Compound; Symmetry; Case; Functional; Remark; Result
diamond cubic Si; Fd-3m, #227; O at an interstitial site adjacent to O at an interstitial site; HSE06; -; binding energy (positive if they attract) (O_i(0) + O_i(0) → O_i–O_i(0)) 0.39 eV
4H-SiC; -; B atom occupying a C lattice site adjacent to a Mg atom occupying a Si lattice site; HSE06; B_C–Mg_Si can rearrange into a lower defect; "binding energy (positive if they attract) (B_C(-1) + Mg_Si(0) → B_C–Mg_Si(-1)) 1.32 eV; binding energy (positive if they attract) (B_C(-1) + Mg_Si(-1) → B_C–Mg_Si(-2)) 0.14 eV; binding energy (positive if they attract) (B_C(-1) + Mg_Si(-2) → B_C–Mg_Si(-3)) -1.76 eV"
wurtzite GaN; P63mc, #186; C atom occupying a N lattice site adjacent to a Ca atom occupying a Ga lattice site; HSE06; -; "binding energy (positive if they attract) (Fermi level at mid-gap) -0.22 eV; binding energy (positive if they attract) (Fermi level at the conduction band's bottom) -1.33 eV; binding energy (positive if they attract) (between neutral defects) 0.67 eV"
m-ZrO2; -; N atom occupying an O lattice site adjacent to a Nb atom occupying a Zr lattice site; HSE06; -; "binding energy (positive if they attract) (Fermi level at mid-gap) 0.60 eV; binding energy (positive if they attract) (Fermi level at the conduction band's bottom) -0.21 eV; binding energy (positive if they attract) (between neutral defects) 2.87 eV"
α-quartz SiO2; P3221; As on Si's site next to Mg on Si's site; HSE06; "the host may rearrange around As_Si–Mg_Si(+1); the host may rearrange around Mg_Si(0)"; binding energy (positive if they attract) (As_Si(+1) + Mg_Si(0) → As_Si–Mg_Si(+1)) 0.99 eV
m-HfO2; -; F atom occupying an O lattice site adjacent to a Sn atom occupying a Hf lattice site; HSE06; -; "binding energy (positive if they attract) (F_O(+1) + Sn_Hf(0) → F_O–Sn_Hf(+1)) 0.09 eV; binding energy (positive if they attract) (F_O(+1) + Sn_Hf(-2) → F_O–Sn_Hf(-1)) 0.88 eV"
InGaZnO4; P2/m, #10; Al atom occupying a Ga lattice site adjacent to an In-site vacancy, ordered alloy structure; PBE0; "Al_Ga–v_In(-2) can rearrange into a lower defect; Al_Ga–v_In can rearrange into a lower defect"; binding energy (positive if they attract) (Al_Ga(0) + v_In(-2) → Al_Ga–v_In(-2)) 0.02 eV
ordered Hf0.5Zr0.5O2; Pc, #7; F atom occupying an O lattice site adjacent to a La atom occupying a Hf lattice site, ordered alloy structure; HSE06; -; "binding energy (positive if they attract) (Fermi level at mid-gap) 0.34 eV; binding energy (positive if they attract) (Fermi level at the conduction band's bottom) 0.40 eV; binding energy (positive if they attract) (between neutral defects) 4.86 eV"
cubic In2O3; -; Ga atom occupying an In lattice site adjacent to H at an interstitial site; r2SCAN; -; binding energy (positive if they attract) (Ga_In(0) + H_i(+1) → Ga_In–H_i(+1)) 0.23 eV
beta-Ga2O3; C2/m; C on O's site next to interstitial Li; PBE0; -; "binding energy (positive if they attract) (C_O(0) + Li_i(+1) → C_O–Li_i(+1)) 0.20 eV; binding energy (positive if they attract) (C_O(-2) + Li_i(+1) → C_O–Li_i(-1)) 1.20 eV"
β-Si3N4; -; B atom occupying a Si lattice site adjacent to O at an interstitial site; HSE06; "B_Si–O_i(0) can rearrange into a lower defect; B_Si–O_i can rearrange into a lower defect"; binding energy (positive if they attract) (B_Si(0) + O_i(0) → B_Si–O_i(0)) 1.13 eV
alpha-Al2O3; -; C atom occupying an O lattice site adjacent to a Zr atom occupying an Al lattice site; HSE06; "C_O–Zr_Al(-3) has rearranged away from the named sites; the host may rearrange around C_O–Zr_Al(-3)"; binding energy (positive if they attract) (C_O(-2) + Zr_Al(-1) → C_O–Zr_Al(-3)) 0.09 eV